Simulation summary

1. AgAlGeO₄ (I4̄, tetragonal), I-4 order with 33% unlike pairs: DFT (LDA) (remark: doubtful: it includes the strain energy of another functional's geometry) energy relative to the I4̄ ordering with 100% unlike pairs 45.78 meV/atom
2. BeNaAgSiSe₄ (I4̄, tetragonal), I-4 order with 33% unlike pairs: DFT-PBEsol energy relative to the I4̄ ordering with 100% unlike pairs 82.22 meV/atom
3. NaAgGaAlO₄ (I4̄, tetragonal), I-4 order with 33% unlike pairs: DFT-r2SCAN energy relative to the I4̄ ordering with 100% unlike pairs -2.935 meV/atom
4. NaAlSiO4 (C2): revTPSS (remark: doubtful: it includes the strain energy of another functional's geometry) energy relative to the I4̄ ordering with 100% unlike pairs 38.95 meV/atom